With r2SCAN ΔSCF on r2SCAN+rVV10 geometries, we obtain for a Cl atom (bonded to 4 Cu of the surface) of reacted HCl (split into Cl (on Cu) and H (on Cu)) on adsorbate-free Cu (100) facet (surface coverage 0.99 nm⁻²) (remark: not checked against measurements; other products may be lower) a ΔBE(Cl 2p3/2) vs. Cl bonded to H in HCl(g) (adsorbate-free surface work function Φ added) of -4.12 eV, a Cl 2p3/2 BE shift, initial-state part (adsorbate-free surface WF added, reference: Cl bonded to H in gas-phase HCl) of 0.29 eV and an electronic relaxation part of the work-function-corrected chlorine 2p3/2 XPS shift vs. Cl attached to H in HCl vapour (Φ of the adsorbate-free surface added) of -4.41 eV.